Computed values

BEEF-vdW predicts that Cr substituting for Si in thortveitite (Sc2Si2O7) in C2/m (1 in 8) has a total spin magnetic moment of the cell of 2 μB and a largest single-site spin moment (m_max) of 1.784 μB. r2SCAN predicts that monoclinic K2NaLiPbO4 in No. 8 (remark: doubtful: the cell and its end members may not have kept one structure) has a ΔE_mix vs. C2/m K2Li2PbO4 and C2/m K2Na2PbO4 of 55.71 meV/atom. PBEsol predicts that the (100) surface of SrRhGa in P4/nmm (4.4 Å film) has an electron work function of 3.2 eV. r2SCAN predicts that hexagonal YNiZn4 in No. 187 has a heat of formation of -0.4 eV/atom. r2SCAN predicts that palladium substituting for copper (Pd_{Cu}) in stannite-type Cu2ZnGeTe4 (25% Pd substitution) (remark: doubtful: the result may have an error that comes from the set-up or the analysis) has a theoretical largest eigenvalue gap in the neighborhood of the Fermi level of 0.292 eV. HSE06 gives the (010) surface of monoclinic Ag2Al in No. 8 (slab thickness = 5.8 Å) an electron work function of 4.2 eV. r2SCAN predicts that monoclinic Sn2Si4C5Ge in No. 3 has a lattice parameter a of 4.772 angstrom, a lattice parameter b of 4.776 angstrom and a cell parameter along the c axis of 7.433 angstrom. r2SCAN predicts that sulfur substituting for fluorine (S_{F}) (site 2 of 3) in orthorhombic Ba2F5 in No. 72 (sublattice concentration 1/20) (remark: doubtful) has a substitutional energy of -2.8 eV. PBEsol predicts that Ba3SrPd4Te4 in C2 (remark: doubtful: the gap is so narrow that the bands may be inverted) has an average electron effective mass of 0.16 m0. HSE06 predicts that monoclinic Mg4CdHg5Te10 in No. 5 has a theoretical bandgap energy of 1.2 eV. PBEsol gives gold substituting for iridium (Au_{Ir}) in tetragonal IrCoPt in No. 107 (sublattice concentration 1/18) a D(E) averaged from about 0.4 eV below to about 0.4 eV above E_F of 1.234 states/eV per atom, a spin polarisation of the electronic states near the Fermi level of -1.96 % and a largest single-site spin moment (m_max) of 1.672 μB. HISS predicts that an atomically thin sheet of trigonal HfSn2S6 in No. 162 (N = 3 layers) has an E_vac − E_CBM of 5.6 eV. HISS gives monoclinic Ga2Al2NP3 in No. 8 a theoretical lowest direct bandgap of 1.663 eV. SCAN+rVV10 predicts that the (11-20) surface of Ga3Al2P4Sb in R3m (5.9 Å film) (remark: doubtful: it includes the strain energy of another functional's geometry) has a surface energy per unit area of 0.9 J m-2. PBEsol predicts that the (100) surface of tetragonal Sr2Cu2ZnO2S2 in No. 139 (slab thickness = 4.0 Å) has a surface energy per unit area of 0.8 J m-2. HSE06 predicts that the (110) surface of Ta8Ru in I4/mmm (6.9 Å film) has a theoretical bandgap energy of 0.0 eV.